Calculated properties

Calculations on MgLa2NbO6 (space group R-3, #148) with LAK (remark: doubtful: a missing or small moment may come from starting with too little spin, or none) yield a DOS near E_F (about ±0.2 eV) of 0.436 states/eV per atom.